First-principles data

Crystal; Symmetry; Case; Method; Remark; Log10 of the vacancies per host atom needed to trap half of the S (100 °C); Log10 of the vacancies per host atom needed to trap half of the S (400 °C); Log10 of the vacancies per host atom needed to trap half of the S (800 °C)
zirconium disilicide; Cmcm, no. 63; one S atom captured by the Zr monovacancy; r2SCAN+rVV10 on rescaled r2SCAN geometries; not checked against measurements; -33.6; -18.9; -12.0
pentatitanium trisilicide; P6₃/mcm, no. 193; one S atom captured by the Si monovacancy; RPBE on rescaled r2SCAN geometries; not checked against measurements; -21.8; -12.7; -8.4
titanium monosilicide; Pnma, no. 62; one S atom captured by the Ti monovacancy; r2SCAN+rVV10 on rescaled r2SCAN geometries; not checked against measurements; -42.8; -24.0; -15.2
MoN; Pnma; S trapped at a vacancy of N; PBEsol on rescaled r2SCAN geometries; "not checked against measurements; the small cell strains the interstitial, raising its energy"; -55.6; -30.8; -19.3
IrO2; P42/mnm; S trapped at a vacancy of Ir; RPBE on rescaled r2SCAN geometries; not checked against measurements; -55.8; -31.3; -19.9